First-principles data

Task: estimate the PBEsol ΔSCF on r²SCAN+rVV10 geometries result for a C atom (bonded to 3 H and N; one of 2 alike) of intact adsorbed SiMe3(NMe2) on fluorinated (1̄11) surface of monoclinic HfO₂ with 18.3 F atoms per nm² (coverage 0.76 per nm²) (remark: not checked against measurements; the surface is metastable, as it has a lower form; a bond of the surface opens).
Answer: ΔE_B(C 1s) relative to C bound to one N and 3 H in gaseous (CH3)3SiN(CH3)2 1.43 eV

Q: What does r²SCAN+rVV10 give for the removal of one surface atom as CH2(g) on initially bare diamond(100), with symmetric dimers (2×1), after adsorbing 15.8 H per nm² (1.01 nm² cell) (remark: not checked against measurements; an upper bound; r2SCAN+rVV10's magnetism here may be an artefact)?
A: The lowest-energy removal cost among the sites examined, any ligands taken off the surface is 9.88 eV.